Calculated properties

According to DFT (r2SCAN), a (001)-oriented surface of TaNiPt2 (I4/mmm) (spin-restricted) has a surface energy γ of 2.60 J m-2. According to DFT (r2SCAN), a (105)-oriented surface of Y3Ge8 (Immm) has a surface energy γ of 0.75 J m-2. At the DFT (r2SCAN) level, a (-112)-oriented surface of TaWFeCoGeSi (P1) (spin-restricted) (remark: may be polar) shows a surface energy γ of 2.71 J m-2. At the DFT (r2SCAN) level, a (011)-oriented surface of Ge12Si12O47Te (P1) shows a surface energy γ of 0.87 J m-2. According to DFT (r2SCAN), a (21-31)-oriented surface of Mg2Ni3Pt (R-3m) has a surface energy γ of 1.77 J m-2. According to r²SCAN+rVV10, a (20-1)-oriented surface of Tl7ReP8O16F16 (C2/m) (remark: perhaps lowered by a distortion) has a surface energy γ of 0.30 J m-2. According to DFT (r2SCAN), a (011)-oriented surface of Cu12Sb3AsS16 (Amm2) has a surface energy γ of 0.33 J m-2. At the DFT (r2SCAN) level, the (201) surface of K2As3 (Fddd) shows a surface energy γ of 0.23 J m-2. According to DFT (LDA), the (100) surface of TaW2Co2NiB3 (P21/c) (no spin) has a surface energy γ of 3.63 J m-2. At the DFT (r2SCAN) level, a (11-23)-oriented surface of Zr9O2N4 (P-3c1) shows a surface energy γ of 1.88 J m-2. According to DFT (r2SCAN), a (105)-oriented surface of Sc5AsSe4 (Immm) has a surface energy γ of 0.53 J m-2. According to DFT (r2SCAN), a (111)-oriented surface of NiZr2N3 (P21/m) has a surface energy γ of 1.33 J m-2.